1. PdNiGe$_{2}$ [Pmm2]: r2SCAN DOS within ~0.2 eV of E$_{F}$ 0.287 states/eV per atom, average electron speed at the Fermi level 6.555 10⁵ m/s
2. Li$_{4}$Ag$_{4}$SO$_{3}$ [Imm2]: PBEsol (remark: doubtful: it includes the strain energy of another functional's geometry) formation enthalpy -0.90 eV atom⁻¹
3. ordered GaP$_{0.25}$As$_{0.75}$ [Cm], (0 1 0) facet, film 8.0 angstroms in thickness: PBE surface energy γ 0.58 J m⁻²
4. FeNbO$_{4}$ [F222], tin-for-iron substitution, 1-in-8 replacement: PBEsol+U (remark: doubtful: the moment doesn't fit the electron count, so bands are partly filled on this k-mesh) net spin magnetisation per cell 4.445 μ_B, maximum local spin moment 4.078 μ_B
5. scheelite HfGeO$_{4}$, neutral hafnium vacancy, relative to the pure elements, supercell of 24 atoms: MACE-MPA-0 (machine-learned potential) formation enthalpy 15.97 eV
6. Sr$_{2}$Pd$_{2}$In [P$\bar{1}$], mercury-for-indium substitution, 1-in-6 replacement: PBEsol substitutional energy 0.18 eV
7. M-YTaO$_{4}$, (0 1 0) facet, film 11.1 angstroms in thickness: PBE E$_{vac}$ − E$_{VBM}$ 7.07 eV
8. AlGa2InO6 [No. 146]: PBEsol K$_{0}$ 205 GPa